Within GGA-PBEsol, Ca2In4SO7 (R3m) is found to have a bulk modulus B of 106 GPa.
Within SevenNet-0 (machine-learned potential), ZnCoSi (P21/m) is found to have a lowest optical-branch frequency at the BZ center (negative for an imaginary mode) of 97.99 1/cm.